Calculated properties

KPdSb2 in R3m by r²SCAN+rVV10 -> 3p orbital population per K atom (occupied states) 6.0, mean energy of the filled potassium 3p states measured from the Fermi level -15.20 eV, 4d orbital population per Pd atom (occupied states) 9.3, mean energy of the filled palladium 4d states measured from the Fermi level -3.79 eV, 5s orbital population per Sb atom (occupied states) 1.7, mean energy of the filled antimony 5s states measured from the Fermi level -9.43 eV
SrPd3Be2 in P6/mmm by r2SCAN -> real part of the relative permittivity at 633 nm -6.6, imaginary part of the dielectric function at 633 nm 19